Simulation summary

- TiN(100) (clean surface), reaction ZrCl4 → ZrCl3* + Cl* at a full inhibitor layer of butanethiol (bound by BuSH → C4H9S* + ½ H2; 5.6 per nm²), less one molecule per cell,, cell footprint 1.78 nm²: rev-vdW-DF2//r2SCAN+rVV10 (remark: not checked against measurements; an unconfirmed saddle; its electronic state is in doubt; the inhibitors move aside, over an unknown barrier; the reference layer relaxed to a lower form) activation energy Ea referenced to the adsorbed state 1.35 eV
- SiOCH model surface of methylated a-SiO2 (2.8 Si-CH3/nm², 1.4 OH/nm²), reaction PH2(tBu) → C4H10P* + H* (by P-H scission, with the H going to the surface's O, opening one of the surface's Si-O bonds; PH2(tBu) = (tert-butyl)phosphine), cell footprint 1.45 nm²: rev-vdW-DF2//r2SCAN+rVV10 (remark: r2SCAN+rVV10 missed its lab check on barriers; one patch of a glass that a learned potential made; the slab may have a lower form) activation energy Ea referenced to the adsorbed state 2.86 eV, energy of the transition state with respect to the separated reactants 2.24 eV
- HCN adsorbed on Ir(111) precovered with 3.9 C per nm², 1.03 nm² cell: rev-vdW-DF2 (remark: the search may have missed a lower arrangement of the layer) total net Bader charge summed over the adsorbate atoms -0.01 e, ΔΦ_ads -1.19 eV, upper end of the adsorbate's harmonic vibrational spectrum 3368 cm-1
- TaZn2 in P63/mmc, r2SCAN structure: LAK ρ₀λ product along a (constant mean free path approximation) 30.6 ×10⁻¹⁶ Ω m², ρ₀λ product along c (constant mean free path approximation) 20.5 ×10⁻¹⁶ Ω m², product of bulk resistivity and electron mean free path ρ0λ (constant λ, conductivity averaged over directions) 26.3 ×10⁻¹⁶ Ω m²
- (O2)_Se defect in isolated 1L 1T-HfSe2: r2SCAN+rVV10 (remark: a shallow level, mostly set by the cell's size; depends on the cell's size; one charge is never the lowest in HSE06 (negative U); such values missed their lab check) transition level ε(−/2−) measured from the VBM 0.48 eV, transition level ε(−/2−) measured down from the CBM 0.47 eV, vacuum-aligned ε(-1/-2) -5.41 eV
- 4H-SiC in P63mc, Mg on Si's site next to interstitial H, 4H polytype, charge 0, spin 1/2, on the quasi-cubic site of Si, about C1 symmetry, nucleus: Mg with 1 H at 1.75 Å and 5 C at 2.00 to 2.60 Å, part of the defect, 2.07 Å from the atom with the most spin: r2SCAN on HSE06 geometries (remark: the sign means little, as η is near 1) ²⁵Mg quadrupolar coupling constant CQ -21.7 MHz
- aqueous cleavage of the In-N bond of In(OH)2(H2O)-NHIn(OH)2(H2O) (a cluster model of InN) by H2O2 (keeping its O-O bond), 3 additional explicit waters, etchant concentration 1 mol/L, via initial coordination of the entering group to the metal: ωB97M-V/C-PCM//B3LYP-D4 (remark: this method missed its lab check; the metal has fewer neighbors than in many solids, so may react far more easily than its film; the metal may hold too few waters; ωB97M-V's barriers on metals are below measured ones; forms with a further bridge, which can be much lower, were left out) ΔG‡ at 25 °C (maximum rise in G from the reactants or any prior minimum) 76.2 kJ/mol, log10 of the Eyring rate constant per bond (s⁻¹) at 25 °C and 1 M etchant -0.6
- InGaZnO4 in the amorphous phase, O atom (bonded to 4 Zn; 3.19 Å from the defect) at an O vacancy holding one H (charge -1; as H on metal; the missing O was bonded to 3 In and 1 Zn; nearest metals Zn at 1.5 Å, Zn at 1.7 Å, Zn at 1.8 Å, Zn at 2.4 Å and Zn at 3.2 Å): r²SCAN (remark: such values missed their lab check; a learned potential made the glass; metals trap two of the electrons, and in HSE06 such forms are almost never as stable as charge +1; includes a lasting rearrangement of the glass) ¹⁷O C_Q 0.93 MHz, asymmetry ηQ of the quadrupole coupling tensor 0.70
- Hf adatom defect on a suspended 1T-PtSe2 monolayer: HSE (remark: depends on the cell's size; the same atoms are lower as another defect; such values missed their lab check) transition level ε(0/−) measured from the VBM 1.78 eV, transition level ε(0/−) measured down from the CBM 0.20 eV, vacuum-aligned ε(0/-1) -4.35 eV
- w-Al0.83Sc0.17N:Y with Y at 4.17% of cation sites, fully relaxed, single Al38Sc8Y2N48 SQS: r2SCAN+rVV10 effective coordination number around Al 4.0, mean Al bond length 1.903 Å, effective coordination number around Y 4.0, mean Y bond length 2.187 Å, effective coordination number around Sc 3.9, mean Sc bond length 2.067 Å
- baddeleyite-type hafnium dioxide, selenium dopant on an oxygen site (Se_O), O site surrounded by 4 Hf atoms averaging 2.20 Å away, m_tot(q = +6) = 0 μB, m_tot(q = +5) = 1 μB, q = +6 not in its ground-state configuration: r²SCAN (remark: it has rearranged away from the named sites; one charge is never the lowest (negative U); an unsure charge correction; one vibration describes it poorly; one charge would lose its carrier to a band; such values missed their lab check) effective phonon energy ħΩ in charge state +6, along the +6/+5 configuration coordinate 20 meV, S (q = +5, from the q = +6 geometry) 150, effective phonon energy ħΩ in charge state +5, along the +6/+5 configuration coordinate 19 meV, spectral width of the emission at T = 0 K (e⁻ capture, initial q = +6) 0.57 eV
- wurtzite AlN with B on 25% of the cation sites, stress-free, one quasi-random Al36B12N48 cell: HSE06 on r2SCAN+rVV10 geometries (remark: this method missed its lab check) theoretical energy gap (counting any defect levels) 5.19 eV
- bare NiAl(110), surface Ni atom (bonded to 6 Al and 4 Ni, and to Ge of the adsorbate; 0.1 Å below the adsorbate-free surface's top heavy atom) beside reacted GeCl4 (split into Cl3Ge (on Al and Ni) and Cl (on Al and Ni)), coverage 1.08 per nm²: r2SCAN+rVV10 (remark: other products may be lower) shortest Ni–Al bond length 2.43 Å, longest Ni–Al bond length 2.57 Å, lower end of the Ni–Ni bond-length range 2.76 Å, longest Ni–Ni bond length 2.94 Å, Ni–Ge bond length to the adsorbate 2.22 Å
- Si0.5Ge0.5(100)-(2×1), with one H on each dimer atom, etch step (*Ge)(*Si)SiF2 + HF(g) + H2O(g) → (*Si)SiF3 + *GeH + H2O(g) (HF breaking the Si-Ge back bond, with H2O as the proton's relay; once the site has reacted with 1 HF), one Si at the site starts with bonds of 1.60 and 1.60 Å to F, 2.35 Å to another Si and 2.38 Å to Ge, simulation cell of 1.22 nm²: r2SCAN+rVV10 (remark: one random arrangement of the alloy) minimum possible magnitude of the TS imaginary frequency 99 cm-1
- titanium at the [1-10] tilt Σ11 (113) symmetric coincidence-site-lattice grain boundary in FCC Cu, 1 solute atom per 0.85 nm²: r²SCAN (remark: only its sign was checked against measurements) change in ideal work of separation per segregant atom, Rice-Wang thermodynamic model, segregant at its most favourable site on either fracture surface (negative if embrittling) -0.04 eV, change in ideal work of separation per area, solute in its most stable free-surface site on either side -0.01 J/m²
- splitting of CNH* into NH* and C* on Al-terminated θ-CuAl2(001): harmonic transition-state theory on optB88-vdW//rev-vdW-DF2 (remark: the same calculation in rev-vdW-DF2 missed its lab check on barriers) base-10 logarithm of the forward reaction rate constant in s⁻¹ at 200 °C 3.7, base-10 logarithm of the forward reaction rate constant in s⁻¹ at 300 °C 5.4, base-10 logarithm of the forward reaction rate constant in s⁻¹ at 400 °C 6.5, log10 of the reverse rate coefficient in s⁻¹ per surface site at 300 °C, for unit coverages of the reacting species -7.2
- aluminium in No. 225, under uniaxial strain perpendicular to (110), in-plane lattice parameters fixed: r²SCAN spacing of the Al-Al neighbours stretched most by the load at 0% strain in tension 2.820 Å, spacing of the Al-Al neighbours stretched most by the load at 1.2% strain in tension 2.854 Å, spacing of the Al-Al neighbours stretched most by the load at 3% strain in tension 2.905 Å, spacing of the Al-Al neighbours stretched most by the load at 6% strain in tension 2.989 Å, spacing of the Al-Al neighbours stretched most by the load at 9% strain in tension 3.074 Å, spacing of the Al-Al neighbours stretched most by the load at 12% strain in tension 3.158 Å
- c-boron nitride, arsenic dopant on a boron site (As_B), q = +2, defect density 1×10²⁰ cm⁻³, without phonon-carrier scattering: PBEsol (partly with r2SCAN force constants) + T-matrix and Boltzmann transport (remark: the same calculation in r2SCAN missed its lab check on dopants that give free carriers; the defect's scattering is probably a little low; from a small supercell, whose images affect the defect strongly) κph at T = 200 K 517 W/(m K), κph at T = 400 K 313 W/(m K), κph at T = 600 K 265 W/(m K)
- Bi-doped, O-deficient anatase TiO2 (2 Bi_Ti + 1 V_O in 16 f.u.), space group P-1, lowest-energy configuration sampled, fully relaxed at zero pressure, a ≤ b in the parent anatase frame: GGA-PBEsol (remark: the same calculation in PBEsol on the r2SCAN+rVV10 structure missed its lab check; the anatase cell is partly reconstructed) clamped-ion permittivity ε∞,a 6.33, ε^∞_bb 6.57, electronic (ion-clamped) permittivity along c 6.08
- Ta solute at the bcc Mo Σ3 (110) twist boundary, substitutional (Mo replaced), solute loading 4.75 atoms per nm²: r2SCAN + Landauer transport (remark: this method missed its lab check on pure metals' clean boundaries; the solute hardly binds there; the solute's site lies off the boundary plane; may not be converged) change in specific resistance relative to the clean grain boundary 0.11 fΩ m², resistance–area product (RA) 0.870 fΩ m², average electron reflection coefficient 50.2 %, specific Landauer conductance (per unit area) 0.5766 ×10¹⁵ S/m²
- Ti(C2H4)F3 on Al-terminated gamma-TiAl(110): rev-vdW-DF2 maximum Ti-F bond length within the adsorbate 2.05 Å
- F loss from SiF3* to give SiF2* and F* on Si-terminated C49-TiSi2(021) (a axis shortest, b axis longest): harmonic transition-state theory on RPBE//rev-vdW-DF2 base-10 logarithm of the forward reaction rate constant in s⁻¹ at 200 °C 4.1, base-10 logarithm of the forward reaction rate constant in s⁻¹ at 300 °C 5.6, base-10 logarithm of the forward reaction rate constant in s⁻¹ at 400 °C 6.6, log10 of the reverse rate coefficient in s⁻¹ per surface site at 300 °C, for unit coverages of the reacting species 7.5
- dissociation of adsorbed SiF3N(CH3)2 into adsorbed N(CH3)2 and SiF3 on the Si-terminated Mo3Si(110) surface: RPBE//rev-vdW-DF2 (remark: DFT didn't follow the whole path; the reactant is unbound in this method, so this means little) forward activation barrier from the adsorbed reactant 0.58 eV
- gaseous SnH2Et⁺, singlet, cation of: ethyldihydridotin: ωB97X-D3(BJ) Sn partial atomic charge (Hirshfeld) 0.89 e, Hirshfeld charge per terminal H on the central Sn atom -0.01 e, Hirshfeld charge on the ethyl group 0.13 e
- β-ZrF4 (100) facet, reaction Zr* + 4 F* + CH3OH(g) → Zr vacancy + ZrF3(OCH3)(g) + HF(g) at a top Zr atom (originally bonded to 6 F), simulation cell with a 1.54 nm² cross-section parallel to the surface: r2SCAN+rVV10 (remark: this method missed its lab check on which materials etch) overall reaction energy per atom removed 3.83 eV
- the reaction Ru(PF2)2* → Ru(PF2)* + PF2* on Ru(0001): harmonic transition-state theory on RPBE//rev-vdW-DF2 (remark: the saddle has no imaginary mode on a rigid slab) base-10 logarithm of the forward reaction rate constant in s⁻¹ at 200 °C 9.4, base-10 logarithm of the forward reaction rate constant in s⁻¹ at 300 °C 9.9, base-10 logarithm of the forward reaction rate constant in s⁻¹ at 400 °C 10.3, log10 of the reverse rate coefficient in s⁻¹ per surface site at 300 °C, for unit coverages of the reacting species 11.1
- a Si dangling bond (backed by three N) near the interface of Si3N4 on the polar faces of GaN, 5.1 Å into the amorphous Si3N4 from interface 2, the N face, (000-1), of GaN against Si3N4, total charge 0, reaction: Si• + H2 → Si-H + H: r2SCAN+rVV10 (remark: one path at one site in one model; not checked against measurements) initial-state energy on the reaction path, measured from the bare neutral dangling bond and isolated H2 0.25 eV, apparent activation energy relative to the separated neutral dangling bond and gas-phase H2 0.64 eV, relative energy of the final state (zero: separated neutral dangling bond and H2 gas molecule) 0.52 eV, total-energy change from separated reactants to separated products 0.61 eV
- non-crystalline In-Zn oxide of metal composition In:Zn = 1:1, O atom (bonded to 3 In and 1 Zn; 3.03 Å from the defect) at interstitial H (charge +1; as a hydroxyl; nearest metals In at 2.5 Å, In at 2.7 Å, In at 2.7 Å, Zn at 2.8 Å and Zn at 2.9 Å): r²SCAN (remark: not checked against measurements; a learned potential made the glass; includes a lasting rearrangement of the glass; without the cell's charged background, about 0.2 eV higher per unit of positive charge; with the core hole its sign may differ) initial-state O 1s core-level shift (CLS) from the mean O binding energy in the defect-free film -0.01 eV, initial-state oxygen 1s core-electron binding energy minus that of the same atom without the defect 0.16 eV
- gaseous Mo(CO)4(NMe3)⁻, doublet, anion of: tetracarbonyl(trimethylamine)molybdenum: ωB97X-D3(BJ) Mo partial atomic charge (Hirshfeld) 0.14 e, lowest net charge of one carbonyl ligand from Hirshfeld population analysis -0.32 e, most positive stockholder (Hirshfeld) charge on a single carbon monoxide ligand -0.29 e, Hirshfeld charge on the trimethylamine ligand 0.08 e, Mo Hirshfeld spin population 0.35, minimum Hirshfeld spin population of an individual coordinated CO -0.03
- adsorbate-free Rh (111) facet, Sn atom (bonded to 4 N, and to 2 Rh of the surface) of intact adsorbed Sn(NMe2)4, adsorbed at a surface density of 1.01 × 10¹⁴ per cm²: PBEsol ΔSCF on r2SCAN+rVV10 geometries (remark: not checked against measurements; partly dissociated, with a bond stretched by over 18%; at best metastable, as a reacted form is lower) core-level Sn 3d5/2 binding-energy shift (relative to Sn bonded to 4 N in gaseous Sn(NMe2)4, after adding the adsorbate-free surface's work function) -1.05 eV
- ferroelectric orthorhombic zirconium oxide, titanium dopant on a zirconium site (Ti_Zr): r2SCAN with HSE06 band edges (remark: this method missed its lab check on levels) zero-phonon line energy E_ZPL for capture of a hole by the defect with charge -1 4.02 eV, reorganisation energy λ for hole capture by a centre of charge -1 0.90 eV, mean phonon energy ħω for hole capture at q = -1 72 meV, lower bound on the electron–phonon coupling strength (Huang–Rhys S) for hole capture at defect charge -1 12.5, classical barrier ΔEb for non-radiative hole capture in the -1 charge state 2.69 eV, emission linewidth at 300 K for hole capture by the -1 charge state 0.64 eV
- the aqueous reaction H2O + H16Si10 (SMILES [SiH2]1[SiH]2[SiH2][SiH]3[SiH2][SiH]1[SiH2][SiH]([SiH2]2)[SiH2]3) → H18OSi10 (SMILES O[SiH2][SiH]1[SiH2][SiH]2[SiH2][SiH2][SiH2][SiH]([SiH2]1)[SiH2]2), undissociated molecules at 1 mol/L in pure water, no explicit solvent: r2SCAN-D4/SMD//B3LYP-D4 (remark: checked against only a few measurements) Gibbs free energy of reaction at 25 °C -24.7 kJ/mol